Computed values

| crystal | symmetry | case | method | remark | result | experimental value |
|---|---|---|---|---|---|---|
| TaZrCN | R3m | - | PET-OMAD-S (machine-learned potential) | - | E_form -1.27 eV per atom | - |
| indium aluminum oxide InAlO₃ | R-3 | - | LDA | - | E_form -2.63 eV per atom | - |
| As₂Se₃ | C2/m | - | PET-OMat-S+D3(BJ) (machine-learned potential) | without LO-TO splitting | highest Γ-point phonon frequency 246 1/cm | - |
| scandium niobium aluminum carbide Sc₂NbAlC | P4/mmm | - | PBEsol | - | softest optical mode frequency at q = 0 (negative if unstable) 175.1 1/cm | - |
| hafnium nickel germanide Hf₆NiGe₂ | P-62m | uniaxial strain ε = -0.5% along [0001] | PBEsol | - | softest optical mode frequency at q = 0 (negative if unstable) 98.78 1/cm | - |
| CdB₂PbO₆ | R-3 | - | PBEsol | - | softest optical mode frequency at q = 0 (negative if unstable) 113.5 1/cm; ⟨ε_∞⟩ 4.602; directionally averaged long-wavelength refractive index 2.145; Δn (n_e − n_o) -0.283 | - |
| PbC2O4 | C2/c | - | r2SCAN+rVV10 | - | softest optical mode frequency at q = 0 (negative if unstable) 68.51 1/cm | - |
| Ag₂Al₂Se₂TeS | P1 | - | r2SCAN | - | E_form -0.70 eV per atom | - |
| calcium gallium silicide CaGaSi | Imma | - | PBEsol | - | ρ_calc 4.083 g cm⁻³; mean nearest-neighbor separation 2.853 angstrom; lattice constant a 5.380 angstrom; b lattice parameter 5.420 angstrom; c lattice constant 7.692 angstrom; average of the 6 shortest interatomic distances from the Ga site 2.703 angstrom | - |
| alpha-SrUO₄ | - | - | PBEsol | - | static k value 20.4 | - |
| tetragonal YNbO4 | I41/a | +1.6% biaxial strain in the (001) plane | PBE0 | - | calculated lowest direct bandgap 6.313 eV | unstrained YNbO4 (C2/c): optical gap = 4.3 eV (luminescence excitation spectrum) |
| gallium aluminum antimonide Ga₂AlSb₃ | P31m | - | r2SCAN | - | cell volume per atom 29.0 Å^3/atom | - |